r2SCAN+rVV10 gives a C atom (bonded to H and 2 C, and to 2 Ta of the surface; C-C 1.50 Å, C-surface Ta 2.37 to 2.45 Å) of intact adsorbed pyridine on clean Ta(110) surface (coverage = 0.81/nm2) a bond length C-H of 1.09 Å and a height above the adsorbate-free surface's top heavy atom of 1.9 Å.
r2SCAN+rVV10 gives a C atom (bonded to H, N and C; one of 2 alike) of intact adsorbed pyridine on amorphous Si3N4 surface bearing 4.3 F nm⁻² and 4.3 NH nm⁻² (coverage = 0.86/nm2) (remark: one small patch, and a learned potential made the glass; the surface is metastable, as it has a lower form) a bond length C-H of 1.08 Å, a bond length C-N of 1.34 Å, a bond length C-C of 1.38 Å and a height above the adsorbate-free surface's top heavy atom of 0.3 Å.